Relaxed structures from a DFT study of Al substituting for Si at the coincidence interface of Pnma NiSi(010) with two sheets of graphene

They can include metastable forms and reference structures, such as a clean host or a free molecule. Learned potentials proposed many of the starting structures, and made any amorphous part.

A periodic cell (AlNi48Si47), relaxed in r2SCAN+rVV10:
96
Lattice="10.1996 0 0 0 10.0119 0 0 0 11.1134" pbc="T T T"
Si 0.913 4.172 0.448
Si 0.913 7.509 0.449
Si 6.022 0.834 0.469
Si 6.008 4.172 0.457
Si 6.008 7.509 0.457
Al 0.909 0.835 0.556
Ni 7.604 2.516 1.05
Ni 2.514 5.84 1.044
Ni 7.6 5.84 1.042
Ni 7.604 9.165 1.05
Ni 2.54 2.566 1.051
Ni 2.541 9.117 1.051
Ni 5.066 2.505 1.729
Ni 5.063 5.84 1.73
Ni 10.163 5.84 1.727
Ni 5.066 9.176 1.728
Ni 10.117 2.606 1.766
Ni 10.117 9.075 1.766
Si 3.442 0.835 2.269
Si 8.591 0.835 2.282
Si 3.474 4.189 2.33
Si 8.536 4.2 2.335
Si 3.473 7.493 2.33
Si 8.535 7.482 2.334
Si 1.631 2.516 3.22
Si 6.739 2.496 3.242
Si 1.645 5.84 3.247
Si 1.631 9.165 3.22
Si 6.739 9.185 3.242
Si 6.731 5.841 3.253
Ni 0.046 0.835 3.806
Ni 5.125 0.835 3.81
Ni 0.036 4.197 3.84
Ni 5.144 4.17 3.834
Ni 0.036 7.485 3.84
Ni 5.144 7.511 3.834
Ni 2.581 0.835 4.487
Ni 7.698 0.834 4.498
Ni 2.592 4.168 4.514
Ni 7.684 4.169 4.518
Ni 2.592 7.513 4.515
Ni 7.684 7.512 4.518
Si 4.183 2.496 5.088
Si 9.293 2.505 5.082
Si 4.187 5.84 5.096
Si 9.281 5.841 5.112
Si 4.183 9.186 5.088
Si 9.294 9.177 5.082
Si 0.911 0.835 6.012
Si 6.011 0.834 6.005
Si 0.91 4.175 6.024
Si 6.005 4.17 6.028
Si 0.91 7.506 6.024
Si 6.005 7.511 6.028
Ni 2.506 2.499 6.603
Ni 7.61 2.501 6.596
Ni 2.509 5.841 6.606
Ni 7.601 5.841 6.609
Ni 2.506 9.182 6.603
Ni 7.61 9.18 6.596
Ni 5.058 2.496 7.283
Ni 10.161 2.503 7.281
Ni 5.056 5.841 7.291
Ni 10.157 5.841 7.294
Ni 5.058 9.185 7.283
Ni 10.161 9.178 7.282
Si 3.462 0.835 7.871
Si 8.56 0.835 7.862
Si 3.458 4.166 7.867
Si 8.559 4.17 7.865
Si 3.458 7.516 7.868
Si 8.559 7.512 7.866
Si 1.628 2.487 8.816
Si 6.742 2.501 8.793
Si 1.643 5.84 8.796
Si 6.739 5.841 8.8
Si 1.628 9.194 8.816
Si 6.742 9.18 8.793
Ni 0.024 0.835 9.368
Ni 5.152 0.835 9.381
Ni 0.04 4.181 9.373
Ni 5.143 4.17 9.375
Ni 0.04 7.502 9.373
Ni 5.143 7.512 9.376
Ni 2.625 0.835 10.05
Ni 7.694 0.835 10.064
Ni 2.595 4.173 10.057
Ni 7.692 4.167 10.062
Ni 2.595 7.508 10.058
Ni 7.692 7.514 10.062
Si 4.195 2.503 10.644
Si 4.194 5.841 10.643
Si 9.284 5.841 10.646
Si 4.194 9.179 10.644
Si 9.295 2.51 10.654
Si 9.295 9.172 10.654

A periodic cell (AlC84Ni65Si64), relaxed in r2SCAN+rVV10 with the first 58 atoms held:
214
Lattice="5.0979 5.5565 0 -10.1958 11.1131 0 0.3987 -1.5391 21.9629" pbc="T T T"
C 0.135 -0.316 16.065
C -0.919 0.656 16.063
C 1.834 1.535 16.065
C -0.594 2.065 16.065
C 0.781 2.507 16.068
C -3.021 2.595 16.069
C -1.647 3.036 16.068
C 3.533 3.387 16.069
C 1.106 3.917 16.067
C -1.322 4.446 16.077
C 2.48 4.359 16.07
C 0.053 4.889 16.073
C -3.749 4.976 16.093
C -2.375 5.417 16.093
C 2.805 5.77 16.07
C -4.802 5.947 16.101
C 0.378 6.3 16.075
C 1.752 6.742 16.068
C -2.049 6.828 16.102
C -0.675 7.27 16.094
C -4.477 7.357 16.11
C -3.103 7.799 16.105
C -6.905 7.886 16.104
C -5.531 8.328 16.111
C -0.35 8.68 16.095
C -7.959 8.858 16.09
C 1.024 9.122 16.084
C -2.778 9.209 16.11
C -5.206 9.739 16.106
C -1.403 9.651 16.106
C -3.831 10.181 16.111
C -7.634 10.268 16.077
C -6.26 10.71 16.086
C -1.078 11.061 16.106
C -8.687 11.239 16.065
C -3.506 11.59 16.111
C -2.132 12.033 16.112
C -5.935 12.12 16.08
C -4.56 12.562 16.097
C -6.988 13.09 16.068
C -4.235 13.972 16.084
C -5.289 14.943 16.072
Si -0.189 -0.457 19.531
Si -2.741 3.088 19.543
Si 2.358 3.109 19.535
Si -5.304 5.098 19.546
Si -0.199 5.089 19.543
Si -2.754 8.647 19.548
Si -7.851 8.66 19.534
Si -5.306 10.656 19.54
Ni 0.627 1.664 19.604
Ni -1.927 6.532 19.612
Ni 3.173 6.527 19.611
Ni -4.482 7.213 19.619
Ni 0.625 7.204 19.621
Ni -7.029 12.102 19.615
Ni -1.935 12.096 19.614
Ni -4.481 12.772 19.607
Si -3.167 4.694 0.845
Si -5.728 6.564 0.835
Si -8.275 10.278 0.85
Si -3.175 10.252 0.836
Si -5.728 12.136 0.837
Si -0.613 1.013 0.854
Ni -2.299 2.508 0.881
Ni 0.251 3.206 0.882
Si 1.93 4.716 0.854
Si -0.618 6.553 0.85
Ni -7.407 8.076 0.873
Ni -2.304 8.06 0.869
Ni 0.249 8.747 0.874
Ni -4.857 8.755 0.868
Ni -7.404 13.638 0.882
Ni -4.854 14.326 0.876
Si 1.199 1.944 2.542
Si -1.345 3.782 2.532
Ni -4.772 5.282 2.505
Ni 0.336 5.291 2.536
Ni -2.218 5.963 2.52
Ni 2.891 5.981 2.535
Si -3.91 7.459 2.5
Si 1.198 7.473 2.526
Si -1.361 9.335 2.514
Si -6.461 9.367 2.508
Ni -9.86 10.871 2.536
Ni -4.771 10.863 2.502
Ni -2.227 11.527 2.505
Ni -7.314 11.55 2.525
Si -3.909 13.044 2.514
Si -6.451 14.917 2.529
Ni -7.411 8.088 4.149
Ni -4.868 8.745 4.143
Si -3.193 10.239 4.147
Si -0.612 1.019 4.211
Ni -2.302 2.511 4.189
Ni 0.252 3.207 4.21
Si -3.178 4.687 4.173
Si 1.943 4.718 4.209
Si -5.737 6.556 4.156
Si -0.632 6.556 4.188
Ni -2.329 8.052 4.16
Ni 0.235 8.741 4.169
Si -8.265 10.289 4.197
Si -5.705 12.143 4.179
Ni -7.392 13.654 4.199
Ni -4.849 14.333 4.17
Ni -4.795 5.261 5.81
Ni 0.328 5.289 5.838
Ni -2.248 5.953 5.818
Si -3.968 7.452 5.83
Si -1.388 9.315 5.827
Si -6.417 9.386 5.797
Ni -4.754 10.874 5.845
Ni -2.257 11.516 5.766
Ni -7.287 11.581 5.842
Si 1.223 1.967 5.901
Si -1.366 3.787 5.881
Si 3.784 3.795 5.893
Ni 2.884 5.994 5.876
Si 1.205 7.494 5.856
Ni -9.855 10.883 5.863
Si -3.897 13.079 5.856
Si -5.88 6.469 7.421
Ni -2.399 8.013 7.398
Ni -7.39 8.154 7.378
Ni 0.208 8.762 7.446
Si -0.635 1.045 7.548
Si -0.64 6.587 7.477
Si -3.15 10.184 7.464
Si -8.226 10.295 7.51
Si -5.669 12.158 7.518
Ni -4.798 14.346 7.528
Ni -2.323 2.579 7.562
Ni 2.835 2.562 7.571
Ni 0.254 3.207 7.565
Si 1.904 4.735 7.557
Si -3.247 4.765 7.574
Ni -4.877 8.692 7.557
Ni -5.003 5.217 9.037
Ni 0.412 -0.224 9.052
Si -1.392 3.948 9.126
Ni 0.343 5.363 9.069
Ni -2.173 6.085 9.088
Ni 2.861 6.071 9.055
Ni -4.596 10.929 9.076
Ni -7.251 11.546 9.084
Si 1.21 1.871 9.166
Si 3.704 4.033 9.178
Si -3.983 7.304 9.189
Si 1.126 7.514 9.201
Si -6.417 9.505 9.187
Si -3.443 13.005 9.287
Ni -6.261 7.328 9.498
Al -1.239 8.469 9.496
Si -2.198 10.824 9.602
Ni -5.588 13.213 9.593
C 0.159 -0.311 12.684
C 0.483 1.099 12.686
C 1.858 1.541 12.689
C -1.945 1.628 12.693
C -0.57 2.07 12.689
C 2.181 2.952 12.684
C 3.556 3.395 12.683
C -0.246 3.48 12.699
C 1.129 3.923 12.69
C -2.673 4.009 12.726
C -1.298 4.452 12.719
C 3.881 4.804 12.684
C -3.725 4.981 12.748
C 1.453 5.332 12.695
C 2.828 5.775 12.686
C -0.974 5.86 12.733
C 0.401 6.303 12.721
C 0.726 7.713 12.732
C 2.101 8.156 12.716
C -6.556 9.303 12.742
C -8.984 9.831 12.698
C -7.609 10.273 12.711
C -4.856 11.154 12.739
C -7.286 11.683 12.697
C -5.91 12.124 12.701
C -5.585 13.536 12.685
C -4.209 13.979 12.712
C -3.401 6.39 12.761
C -2.026 6.831 12.754
C -5.827 6.921 12.776
C -4.452 7.362 12.773
C -6.88 7.893 12.761
C -1.702 8.242 12.765
C -0.326 8.685 12.756
C -4.129 8.772 12.772
C -2.755 9.215 12.783
C -5.181 9.745 12.752
C -0.002 10.096 12.763
C -2.43 10.625 12.784
C -1.054 11.068 12.784
C -3.483 11.598 12.767
C -3.157 13.007 12.751
Si 1.61 0.405 21.15
Si -0.929 2.23 21.149
Si -3.485 5.942 21.142
Si 1.617 5.942 21.15
Si -6.043 7.804 21.146
Si -0.936 7.794 21.147
Si -3.49 11.513 21.146
Si -6.033 13.36 21.149
Ni -4.372 3.761 21.155
Ni 0.729 3.762 21.157
Ni -1.821 4.417 21.16
Ni 3.284 4.427 21.161
Ni -9.47 9.332 21.156
Ni -4.38 9.328 21.155
Ni -6.926 9.989 21.155
Ni -1.829 9.981 21.155

A periodic cell (AlC84Ni65Si64), relaxed in r2SCAN+rVV10 with the first 58 atoms held:
214
Lattice="5.0979 5.5565 0 -10.1958 11.1131 0 0.3987 -1.5391 21.9629" pbc="T T T"
C 0.135 -0.316 16.065
C -0.919 0.656 16.063
C 1.834 1.535 16.065
C -0.594 2.065 16.065
C 0.781 2.507 16.068
C -3.021 2.595 16.069
C -1.647 3.036 16.068
C 3.533 3.387 16.069
C 1.106 3.917 16.067
C -1.322 4.446 16.077
C 2.48 4.359 16.07
C 0.053 4.889 16.073
C -3.749 4.976 16.093
C -2.375 5.417 16.093
C 2.805 5.77 16.07
C -4.802 5.947 16.101
C 0.378 6.3 16.075
C 1.752 6.742 16.068
C -2.049 6.828 16.102
C -0.675 7.27 16.094
C -4.477 7.357 16.11
C -3.103 7.799 16.105
C -6.905 7.886 16.104
C -5.531 8.328 16.111
C -0.35 8.68 16.095
C -7.959 8.858 16.09
C 1.024 9.122 16.084
C -2.778 9.209 16.11
C -5.206 9.739 16.106
C -1.403 9.651 16.106
C -3.831 10.181 16.111
C -7.634 10.268 16.077
C -6.26 10.71 16.086
C -1.078 11.061 16.106
C -8.687 11.239 16.065
C -3.506 11.59 16.111
C -2.132 12.033 16.112
C -5.935 12.12 16.08
C -4.56 12.562 16.097
C -6.988 13.09 16.068
C -4.235 13.972 16.084
C -5.289 14.943 16.072
Si -0.189 -0.457 19.531
Si -2.741 3.088 19.543
Si 2.358 3.109 19.535
Si -5.304 5.098 19.546
Si -0.199 5.089 19.543
Si -2.754 8.647 19.548
Si -7.851 8.66 19.534
Si -5.306 10.656 19.54
Ni 0.627 1.664 19.604
Ni -1.927 6.532 19.612
Ni 3.173 6.527 19.611
Ni -4.482 7.213 19.619
Ni 0.625 7.204 19.621
Ni -7.029 12.102 19.615
Ni -1.935 12.096 19.614
Ni -4.481 12.772 19.607
Si -3.169 4.697 0.847
Si -5.724 6.559 0.841
Si -8.274 10.272 0.847
Si -3.174 10.252 0.839
Si -5.729 12.129 0.84
Si -0.615 1.014 0.852
Ni -2.299 2.51 0.881
Ni 0.25 3.207 0.885
Si 1.928 4.716 0.854
Si -0.617 6.554 0.852
Ni -7.405 8.071 0.873
Ni -2.303 8.06 0.871
Ni 0.25 8.748 0.877
Ni -4.856 8.752 0.873
Ni -7.404 13.635 0.881
Ni -4.853 14.321 0.875
Si 1.196 1.938 2.539
Si -1.346 3.786 2.533
Ni -4.77 5.284 2.519
Ni 0.337 5.293 2.539
Ni -2.216 5.966 2.519
Ni 2.89 5.982 2.535
Si -3.908 7.461 2.507
Si 1.2 7.477 2.529
Si -1.359 9.335 2.519
Si -6.461 9.356 2.514
Ni -9.863 10.867 2.53
Ni -4.77 10.854 2.509
Ni -7.317 11.541 2.524
Ni -2.223 11.524 2.511
Si -3.906 13.036 2.51
Si -6.454 14.917 2.523
Si -0.614 1.016 4.208
Ni -2.298 2.518 4.193
Ni 0.251 3.203 4.208
Si -3.168 4.697 4.184
Si 1.944 4.717 4.208
Si -5.733 6.554 4.176
Si -0.629 6.564 4.188
Ni -7.413 8.072 4.158
Ni -2.325 8.055 4.167
Ni -4.865 8.74 4.153
Ni 0.239 8.748 4.173
Si -3.185 10.237 4.16
Si -8.271 10.276 4.192
Si -5.717 12.142 4.168
Ni -7.398 13.65 4.193
Ni -4.854 14.325 4.159
Ni -4.781 5.265 5.814
Ni 0.336 5.288 5.828
Ni -2.235 5.972 5.839
Si -1.387 9.319 5.846
Si -6.429 9.361 5.807
Ni -4.777 10.858 5.818
Ni -2.263 11.507 5.806
Ni -7.299 11.562 5.833
Si 1.219 1.954 5.891
Si -1.367 3.79 5.889
Si 3.789 3.78 5.887
Ni 2.886 5.994 5.88
Si -3.942 7.469 5.865
Si 1.216 7.501 5.854
Ni -9.86 10.872 5.859
Si -3.915 13.069 5.851
Si -5.867 6.454 7.44
Ni -7.407 8.122 7.387
Ni 0.229 8.77 7.446
Si -0.634 1.047 7.542
Ni 0.25 3.194 7.548
Si 1.921 4.704 7.532
Si -0.611 6.585 7.464
Ni -2.361 8.059 7.492
Si -3.234 10.2 7.458
Si -8.238 10.271 7.502
Si -5.68 12.14 7.503
Ni -4.807 14.326 7.534
Ni 2.83 2.543 7.556
Ni -2.323 2.596 7.592
Si -3.22 4.8 7.604
Ni -4.893 8.666 7.586
Ni 0.405 -0.226 9.041
Ni -5.015 5.166 9.046
Ni 0.378 5.317 9.037
Ni 2.868 6.047 9.038
Si -1.38 3.965 9.141
Ni -2.09 6.156 9.129
Ni -4.633 10.896 9.081
Ni -7.267 11.53 9.07
Si 1.209 1.869 9.159
Si 3.709 4.012 9.175
Si -4.009 7.221 9.178
Si 1.114 7.455 9.206
Si -6.461 9.488 9.191
Si -3.456 12.937 9.287
Si -1.046 8.488 9.441
Ni -6.259 7.326 9.499
Ni -5.603 13.185 9.584
Al -2.212 10.734 9.813
C 0.194 -0.42 12.688
C 0.519 0.99 12.689
C 1.893 1.432 12.693
C -1.909 1.519 12.694
C -0.534 1.961 12.691
C 2.217 2.842 12.688
C 3.591 3.286 12.686
C -0.209 3.371 12.699
C 1.165 3.813 12.691
C -2.636 3.9 12.725
C -1.262 4.342 12.718
C 3.917 4.695 12.688
C -3.688 4.871 12.746
C 1.489 5.223 12.695
C 2.864 5.666 12.688
C -0.937 5.751 12.731
C 0.437 6.194 12.719
C 0.762 7.604 12.732
C 2.137 8.047 12.716
C -6.52 9.193 12.745
C -8.948 9.722 12.704
C -7.573 10.165 12.717
C -4.822 11.045 12.736
C -7.25 11.574 12.703
C -5.875 12.016 12.706
C -5.55 13.427 12.688
C -4.174 13.87 12.715
C -3.364 6.28 12.757
C -1.99 6.722 12.751
C -5.79 6.812 12.773
C -4.416 7.252 12.771
C -6.844 7.784 12.761
C -1.665 8.131 12.764
C -0.29 8.575 12.757
C -4.093 8.662 12.764
C -2.719 9.101 12.765
C -5.145 9.635 12.75
C 0.036 9.985 12.759
C -2.393 10.515 12.75
C -1.015 10.959 12.769
C -3.45 11.491 12.753
C -3.122 12.899 12.751
Si -0.928 2.231 21.149
Si -3.485 5.942 21.144
Si -6.041 7.801 21.147
Si -0.935 7.793 21.148
Si -3.49 11.509 21.145
Si 1.609 0.405 21.15
Ni -4.371 3.761 21.155
Ni 0.729 3.763 21.156
Ni -1.821 4.417 21.16
Ni 3.284 4.427 21.16
Si 1.618 5.944 21.151
Ni -9.47 9.331 21.157
Ni -4.38 9.326 21.156
Ni -6.926 9.987 21.153
Ni -1.828 9.98 21.157
Si -6.033 13.359 21.15

A periodic cell (AlC84Ni65Si64), relaxed in r2SCAN+rVV10 with the first 58 atoms held:
214
Lattice="5.0979 5.5565 0 -10.1958 11.1131 0 0.3987 -1.5391 21.9629" pbc="T T T"
C 0.135 -0.316 16.065
C -0.919 0.656 16.063
C 1.834 1.535 16.065
C -0.594 2.065 16.065
C 0.781 2.507 16.068
C -3.021 2.595 16.069
C -1.647 3.036 16.068
C 3.533 3.387 16.069
C 1.106 3.917 16.067
C -1.322 4.446 16.077
C 2.48 4.359 16.07
C 0.053 4.889 16.073
C -3.749 4.976 16.093
C -2.375 5.417 16.093
C 2.805 5.77 16.07
C -4.802 5.947 16.101
C 0.378 6.3 16.075
C 1.752 6.742 16.068
C -2.049 6.828 16.102
C -0.675 7.27 16.094
C -4.477 7.357 16.11
C -3.103 7.799 16.105
C -6.905 7.886 16.104
C -5.531 8.328 16.111
C -0.35 8.68 16.095
C -7.959 8.858 16.09
C 1.024 9.122 16.084
C -2.778 9.209 16.11
C -5.206 9.739 16.106
C -1.403 9.651 16.106
C -3.831 10.181 16.111
C -7.634 10.268 16.077
C -6.26 10.71 16.086
C -1.078 11.061 16.106
C -8.687 11.239 16.065
C -3.506 11.59 16.111
C -2.132 12.033 16.112
C -5.935 12.12 16.08
C -4.56 12.562 16.097
C -6.988 13.09 16.068
C -4.235 13.972 16.084
C -5.289 14.943 16.072
Si -0.189 -0.457 19.531
Si -2.741 3.088 19.543
Si 2.358 3.109 19.535
Si -5.304 5.098 19.546
Si -0.199 5.089 19.543
Si -2.754 8.647 19.548
Si -7.851 8.66 19.534
Si -5.306 10.656 19.54
Ni 0.627 1.664 19.604
Ni -1.927 6.532 19.612
Ni 3.173 6.527 19.611
Ni -4.482 7.213 19.619
Ni 0.625 7.204 19.621
Ni -7.029 12.102 19.615
Ni -1.935 12.096 19.614
Ni -4.481 12.772 19.607
Si -3.163 4.695 0.846
Si -5.723 6.564 0.837
Si -8.277 10.275 0.847
Si -3.175 10.252 0.837
Si -5.729 12.133 0.837
Si -0.614 1.014 0.853
Ni -2.298 2.509 0.881
Ni 0.25 3.207 0.884
Si 1.929 4.717 0.854
Si -0.616 6.553 0.852
Ni -7.406 8.075 0.877
Ni -2.302 8.06 0.871
Ni 0.252 8.747 0.875
Ni -4.856 8.754 0.87
Ni -7.406 13.637 0.881
Ni -4.856 14.324 0.872
Si 1.194 1.944 2.543
Si -1.345 3.782 2.536
Ni -4.766 5.284 2.506
Ni 0.338 5.291 2.54
Ni -2.215 5.964 2.522
Ni 2.892 5.98 2.536
Si -3.908 7.462 2.506
Si 1.204 7.474 2.526
Si -1.355 9.337 2.514
Si -6.459 9.366 2.51
Ni -9.864 10.87 2.533
Ni -4.771 10.86 2.505
Ni -7.321 11.549 2.52
Ni -2.224 11.527 2.504
Si -3.912 13.041 2.51
Si -6.455 14.915 2.527
Ni -7.413 8.08 4.138
Si -3.184 10.24 4.147
Si -0.613 1.015 4.217
Ni -2.297 2.514 4.197
Ni 0.25 3.204 4.217
Si -3.17 4.695 4.186
Si 1.944 4.719 4.212
Si -5.728 6.551 4.165
Si -0.627 6.558 4.191
Ni -2.32 8.053 4.159
Ni -4.864 8.742 4.154
Ni 0.246 8.746 4.167
Si -8.277 10.289 4.192
Si -5.719 12.148 4.166
Ni -7.401 13.654 4.2
Ni -4.855 14.332 4.165
Ni -4.775 5.267 5.833
Ni 0.335 5.282 5.832
Ni -2.237 5.953 5.844
Si -3.941 7.448 5.838
Si -1.368 9.334 5.812
Si -6.454 9.388 5.776
Ni -4.772 10.872 5.805
Ni -2.246 11.52 5.772
Ni -7.3 11.573 5.841
Si -3.908 13.065 5.844
Si 1.213 1.96 5.908
Si -1.372 3.782 5.905
Si 3.788 3.785 5.893
Ni 2.883 5.995 5.888
Si 1.219 7.51 5.861
Ni -9.862 10.88 5.876
Si -5.853 6.515 7.427
Ni -2.348 8.038 7.394
Ni -7.407 8.135 7.373
Ni -4.915 8.733 7.438
Si -3.187 10.18 7.422
Si 1.919 4.705 7.541
Si -0.601 6.582 7.452
Ni 0.221 8.773 7.461
Si -8.227 10.265 7.511
Si -5.67 12.12 7.515
Ni -4.803 14.32 7.535
Si -0.645 1.052 7.565
Ni 2.843 2.537 7.562
Ni -2.336 2.61 7.614
Ni 0.254 3.193 7.58
Si -3.256 4.837 7.665
Ni 0.416 -0.239 9.045
Ni -5.114 5.176 9.033
Ni 0.379 5.335 9.05
Ni 2.847 6.057 9.049
Si -1.382 3.994 9.133
Ni -2.063 6.179 9.12
Ni -4.607 10.86 9.08
Ni -7.238 11.472 9.084
Si 1.252 1.84 9.16
Si 3.703 4.026 9.173
Si 1.074 7.475 9.221
Si -6.386 9.414 9.222
Si -3.527 12.962 9.236
Al -4.018 7.438 9.261
Si -1.192 8.507 9.382
Ni -6.409 7.233 9.526
Si -2.284 10.727 9.629
Ni -5.654 13.18 9.595
C 0.124 -0.375 12.68
C 0.448 1.035 12.681
C 1.823 1.477 12.686
C -1.98 1.565 12.688
C -0.605 2.007 12.684
C 2.146 2.888 12.681
C 3.521 3.331 12.679
C -0.281 3.416 12.693
C -2.708 3.946 12.723
C 1.094 3.859 12.685
C -1.333 4.388 12.715
C 3.846 4.74 12.68
C -3.76 4.917 12.748
C 1.418 5.269 12.69
C 2.793 5.711 12.681
C -1.008 5.797 12.73
C 0.366 6.24 12.716
C 0.691 7.65 12.73
C 2.065 8.092 12.712
C -6.591 9.239 12.745
C -9.019 9.767 12.696
C -7.644 10.209 12.711
C -4.892 11.09 12.743
C -7.321 11.619 12.696
C -5.945 12.06 12.701
C -5.62 13.472 12.682
C -4.244 13.915 12.71
C -3.435 6.326 12.763
C -2.061 6.768 12.756
C -5.863 6.856 12.779
C -4.487 7.298 12.776
C -6.915 7.828 12.762
C -1.736 8.179 12.774
C -0.361 8.621 12.761
C -4.163 8.709 12.775
C -2.789 9.15 12.787
C -5.216 9.681 12.757
C -0.037 10.031 12.766
C -2.465 10.561 12.786
C -1.088 11.003 12.788
C -3.518 11.534 12.77
C -3.193 12.942 12.752
Si 1.609 0.405 21.15
Si -0.928 2.231 21.148
Si -3.484 5.943 21.144
Si -6.043 7.802 21.148
Si -0.935 7.793 21.148
Si -3.489 11.511 21.146
Si -6.034 13.36 21.149
Ni -4.371 3.761 21.155
Ni 0.73 3.762 21.157
Ni -1.82 4.417 21.16
Ni 3.284 4.428 21.16
Si 1.618 5.942 21.15
Ni -9.471 9.331 21.156
Ni -4.38 9.327 21.154
Ni -6.926 9.988 21.154
Ni -1.828 9.98 21.157

A periodic cell (AlC84Ni65Si64), relaxed in r2SCAN+rVV10 with the first 58 atoms held:
214
Lattice="5.0979 5.5565 0 -10.1958 11.1131 0 0.3987 -1.5391 21.9629" pbc="T T T"
C 0.135 -0.316 16.065
C -0.919 0.656 16.063
C 1.834 1.535 16.065
C -0.594 2.065 16.065
C 0.781 2.507 16.068
C -3.021 2.595 16.069
C -1.647 3.036 16.068
C 3.533 3.387 16.069
C 1.106 3.917 16.067
C -1.322 4.446 16.077
C 2.48 4.359 16.07
C 0.053 4.889 16.073
C -3.749 4.976 16.093
C -2.375 5.417 16.093
C 2.805 5.77 16.07
C -4.802 5.947 16.101
C 0.378 6.3 16.075
C 1.752 6.742 16.068
C -2.049 6.828 16.102
C -0.675 7.27 16.094
C -4.477 7.357 16.11
C -3.103 7.799 16.105
C -6.905 7.886 16.104
C -5.531 8.328 16.111
C -0.35 8.68 16.095
C -7.959 8.858 16.09
C 1.024 9.122 16.084
C -2.778 9.209 16.11
C -5.206 9.739 16.106
C -1.403 9.651 16.106
C -3.831 10.181 16.111
C -7.634 10.268 16.077
C -6.26 10.71 16.086
C -1.078 11.061 16.106
C -8.687 11.239 16.065
C -3.506 11.59 16.111
C -2.132 12.033 16.112
C -5.935 12.12 16.08
C -4.56 12.562 16.097
C -6.988 13.09 16.068
C -4.235 13.972 16.084
C -5.289 14.943 16.072
Si -0.189 -0.457 19.531
Si -2.741 3.088 19.543
Si 2.358 3.109 19.535
Si -5.304 5.098 19.546
Si -0.199 5.089 19.543
Si -2.754 8.647 19.548
Si -7.851 8.66 19.534
Si -5.306 10.656 19.54
Ni 0.627 1.664 19.604
Ni -1.927 6.532 19.612
Ni 3.173 6.527 19.611
Ni -4.482 7.213 19.619
Ni 0.625 7.204 19.621
Ni -7.029 12.102 19.615
Ni -1.935 12.096 19.614
Ni -4.481 12.772 19.607
Si -5.727 6.562 0.838
Si -3.181 10.252 0.833
Si -5.731 12.133 0.838
Si -0.61 1.012 0.854
Ni -2.294 2.509 0.878
Ni 0.253 3.204 0.881
Si -3.164 4.696 0.851
Si 1.934 4.714 0.854
Si -0.617 6.553 0.853
Ni -7.409 8.077 0.873
Ni -2.304 8.059 0.871
Ni 0.253 8.748 0.874
Ni -4.86 8.753 0.865
Si -8.277 10.277 0.851
Ni -7.405 13.637 0.884
Ni -4.855 14.325 0.873
Si 1.196 1.949 2.55
Si -1.338 3.778 2.535
Ni -4.771 5.283 2.514
Ni 0.345 5.287 2.53
Ni -2.216 5.961 2.527
Ni 2.898 5.979 2.536
Si -3.916 7.459 2.5
Si 1.211 7.476 2.524
Si -1.358 9.344 2.503
Si -6.462 9.363 2.512
Ni -9.86 10.87 2.539
Ni -4.775 10.861 2.505
Ni -7.319 11.548 2.529
Ni -2.233 11.531 2.497
Si -3.915 13.045 2.512
Si -6.45 14.915 2.532
Si -5.756 6.564 4.149
Ni -2.324 8.059 4.128
Si -3.189 10.231 4.142
Si -0.609 1.018 4.219
Ni -2.294 2.512 4.197
Ni 0.251 3.207 4.23
Si -3.168 4.675 4.178
Si 1.945 4.723 4.213
Si -0.598 6.574 4.164
Ni -7.42 8.084 4.153
Ni -4.87 8.739 4.152
Ni 0.238 8.739 4.167
Si -8.269 10.284 4.202
Si -5.714 12.143 4.175
Ni -7.395 13.654 4.206
Ni -4.852 14.329 4.175
Ni -4.824 5.245 5.74
Ni -2.201 5.995 5.733
Ni 0.341 5.3 5.831
Si -3.95 7.426 5.83
Si -1.41 9.287 5.832
Si -6.416 9.359 5.812
Ni -4.766 10.858 5.823
Ni -2.268 11.489 5.783
Ni -7.291 11.564 5.845
Si 1.224 1.962 5.911
Si -1.384 3.812 5.909
Si 3.789 3.793 5.896
Ni 2.886 6.007 5.887
Si 1.228 7.535 5.888
Ni -9.855 10.881 5.878
Si -3.904 13.06 5.856
Si -5.851 6.416 7.415
Ni -7.387 8.108 7.379
Si 1.927 4.72 7.536
Si -0.648 6.551 7.466
Ni -2.405 7.981 7.464
Ni 0.173 8.763 7.457
Si -3.214 10.151 7.453
Si -8.22 10.255 7.505
Si -5.673 12.133 7.514
Ni -4.798 14.322 7.537
Si -0.634 1.071 7.555
Ni 2.84 2.549 7.565
Ni -2.309 2.632 7.633
Ni 0.261 3.212 7.575
Ni -4.888 8.612 7.593
Al -3.274 4.96 7.652
Ni 0.416 -0.225 9.033
Ni 2.872 6.067 9.042
Si -1.364 4.047 9.133
Ni 0.409 5.354 9.066
Ni -0.182 10.652 9.121
Ni -4.621 10.887 9.091
Ni -7.257 11.502 9.074
Si 1.234 1.864 9.167
Si 3.708 4.032 9.174
Si -4.06 7.087 9.208
Si 1.112 7.493 9.168
Si -6.427 9.455 9.202
Ni -2.003 6.274 9.288
Si -3.511 12.996 9.254
Si -1.14 8.506 9.415
Ni -6.346 7.269 9.514
Ni -5.646 13.192 9.598
Si -2.369 10.787 9.687
C 0.172 -0.345 12.678
C 0.496 1.064 12.681
C 1.871 1.507 12.686
C -1.932 1.594 12.684
C -0.556 2.036 12.682
C 2.195 2.917 12.68
C -0.232 3.446 12.692
C 3.569 3.361 12.678
C 1.142 3.888 12.684
C -2.66 3.975 12.721
C -1.285 4.417 12.714
C 3.895 4.77 12.678
C -3.712 4.946 12.747
C 1.466 5.298 12.687
C 2.842 5.741 12.678
C -0.96 5.826 12.728
C 0.414 6.269 12.713
C 0.738 7.679 12.725
C 2.114 8.122 12.707
C -6.542 9.268 12.741
C -8.97 9.797 12.695
C -7.595 10.239 12.71
C -4.843 11.119 12.742
C -7.272 11.648 12.696
C -5.897 12.089 12.701
C -5.572 13.501 12.682
C -4.196 13.944 12.71
C -3.387 6.355 12.761
C -2.013 6.797 12.753
C -5.814 6.885 12.777
C -4.439 7.327 12.773
C -6.867 7.858 12.759
C -1.689 8.208 12.769
C -4.115 8.737 12.77
C -0.313 8.65 12.757
C -2.741 9.178 12.782
C -5.167 9.71 12.752
C 0.011 10.061 12.762
C -2.416 10.59 12.782
C -1.04 11.033 12.786
C -3.47 11.564 12.77
C -3.145 12.972 12.752
Si 1.61 0.404 21.149
Si -0.928 2.232 21.147
Si -3.484 5.941 21.142
Si 1.619 5.942 21.149
Si -6.045 7.804 21.146
Si -0.934 7.793 21.149
Si -3.491 11.511 21.145
Si -6.033 13.36 21.149
Ni -4.371 3.761 21.156
Ni 0.73 3.762 21.157
Ni -1.819 4.417 21.162
Ni 3.285 4.427 21.161
Ni -9.47 9.331 21.155
Ni -4.381 9.327 21.153
Ni -6.926 9.988 21.155
Ni -1.829 9.98 21.156
